First-principles data

Compound & Space group & System & Method & Result \\
\hline
MgCd$_2$HgS$_4$ & I$\bar{4}$2m, No. 121 & Be-on-Mg substitution, 1 out of 4 & r2SCAN+D3(BJ)-ATM & substitution energy 1.20 eV \\
Pt3Ni5 & P4/mmm & (110) surface, 9.4 Å film & r2SCAN & work function 5.12 eV \\